First-principles data

## amorphous In-Ga-Zn oxide (In:Ga:Zn = 2:1:1), O atom (bonded to 3 Ga; 3.35 Å from the defect) at an O vacancy (charge 0; the missing O was bonded to 2 In, 1 Ga and 1 Zn; nearest metals Ga at 1.7 Å, In at 2.0 Å, In at 2.2 Å, Zn at 2.2 Å and Zn at 3.1 Å)
r²SCAN results
remark: not checked against measurements; a learned potential made the glass; it may ionize in a larger cell; with the core hole its sign may differ
initial-state O 1s binding-energy shift (relative to its element's mean in the defect-free film): 0.07 eV
initial-state O 1s binding-energy shift (relative to the same atom without the defect): -0.05 eV

## Si3N4(0001) (β phase, NH2: 6.0 nm⁻², NH: 6.0 nm⁻²), surface N atom (bonded to H and Si, and to Si of the adsorbate; donating an H bond to N; level with the adsorbate-free surface's top heavy atom) beside the adsorbed product of the step N-SiCl3* + H → N-SiCl2* + HCl (earlier: SiCl4 binds at N-H and loses Cl as HCl), adsorbed at a surface density of 0.67 × 10¹⁴ per cm²
PBEsol ΔSCF on r²SCAN+rVV10 geometries results
remark: its lab check passed, but had no case like this; the product may have lower forms
core-level N 1s binding energy (from the vacuum level of the adsorbate-free surface, calibrated to one measured line): 401.70 eV
core-level N 1s binding-energy shift (relative to the substrate's own line): 1.14 eV